DFT results

formula  symmetry  case  functional  remark  principal ¹⁸³W hyperfine value (smallest in size) [MHz]  principal ¹⁸³W hyperfine value (middle in size) [MHz]  principal ¹⁸³W hyperfine value (largest in size) [MHz]
HfZrO4  Pc  W on Hf's site next to a vacancy of Hf, polar orthorhombic phase, Hf and Zr in alternate (001) planes, charge -3, spin 1/2, about C1 symmetry, nucleus: W with 7 O at 1.82 to 2.32 Å, part of the defect and with the most spin  DFT-HSE06  transition-metal guests' couplings missed their lab check; much of the isotropic part may be the PAW potential's error; the PAW potential made test molecules' isotropic parts too large; the orbital term is left out, and may be large; the isotropic part lacks core polarization; in a test radical the isotropic part was over 25% off the all-electron value  -113  -185  -238
monoclinic hafnia  -  Sn_Hf-W_Hf complex, charge -1, spin 1/2, about C1 symmetry, nucleus: W with 7 O at 2.03 to 2.18 Å, part of the defect and with the most spin  DFT-HSE06  transition-metal guests' couplings missed their lab check; this charge is never the stable one; may be spin-contaminated; much of the isotropic part may be the PAW potential's error; the PAW potential made test molecules' isotropic parts too large; the orbital term is left out, and may be large; the isotropic part lacks core polarization; in a test radical the isotropic part was over 25% off the all-electron value  -303  -343  -378